Calculations on Pd₂AuIn in Fm-3m, No. 225 with r²SCAN yield an average Bader volume of Pd of 16.6 Å^3, an average Bader volume of Au of 18.5 Å^3 and an average Bader volume of In of 15.1 Å^3.
With r²SCAN, we obtain for HfTa₂Si in Cmcm, No. 63 an average Bader volume of Hf of 15.1 Å^3, an average Bader volume of Ta of 18.8 Å^3 and an average Bader volume of Si of 18.8 Å^3.
With r²SCAN+rVV10, we obtain for Na₂NpI₆ in R-3, No. 148 an average Bader volume of Na of 10.0 Å^3, an average Bader volume of Np of 21.2 Å^3 and an average Bader volume of I of 51.8 Å^3.
With r²SCAN, we obtain for U₂Rh₃Si₅ in Ibam, No. 72 an average Bader volume of U of 19.9 Å^3, an average Bader volume of Rh of 18.6 Å^3 and an average Bader volume of Si of 14.0 Å^3.
Calculations on GdAu₂O₄ in C2/c, No. 15 with r²SCAN yield an average Bader volume of Gd of 14.1 Å^3, an average Bader volume of Au of 16.2 Å^3 and an average Bader volume of O of 11.4 Å^3.
Calculations on Ti₅Ge₂Si₂ in Cmce, No. 64 with r²SCAN yield an average Bader volume of Ti of 10.9 Å^3, an average Bader volume of Ge of 23.7 Å^3 and an average Bader volume of Si of 20.4 Å^3.
Calculations on LaMg₂GaN in Cmcm, No. 63 with r²SCAN yield an average Bader volume of La of 22.3 Å^3, an average Bader volume of Mg of 6.6 Å^3, an average Bader volume of Ga of 40.5 Å^3 and an average Bader volume of N of 19.4 Å^3.
With r²SCAN+rVV10, we obtain for Sn₄GeSe₆ in Cc, No. 9 an average Bader volume of Sn of 28.1 Å^3, an average Bader volume of Ge of 15.1 Å^3 and an average Bader volume of Se of 34.5 Å^3.